* Nb₅Mo₄Cu (space group #123), (101) facet, d_slab = 9.4 Å: HSE06 work function 3.5 eV
* CsInBr₃ (space group #2), (110) facet, d_slab = 8.4 Å: r²SCAN work function 4.9 eV
* MgLa₂VO₆ (space group #148), (112̄0) facet, d_slab = 8.3 Å: PBEsol work function 3.5 eV
* TaRu₂Fe (space group #225), (110) facet, d_slab = 6.5 Å: vdW-DF2 work function 5.0 eV